| Compound | Space group | System | Functional | Calculated band gap [eV] |
|---|---|---|---|---|
| GeSi₂ | Cm, monoclinic | - | HSE06@PBE | 1.04 |
| ZrGeSi2O8 | P2/m | - | PBE0@PBE | 4.17 |
| Au₃Mg₂ | P3̄m1, trigonal | - | r²SCAN | 0.00 |
| ScGaN2 | C2/m | on the lattice of ScAlN2 | mBJ | 2.45 |